Calculated properties

formula  symmetry  method  result
CCo2La6  C2/m, #12  r2SCAN+rVV10  volume 28.8 A^3/atom
YMnGa  Pnma  r²SCAN  product of resistivity and electron mean free path along the least favourable axis 52.7 ×10⁻¹⁶ Ω m²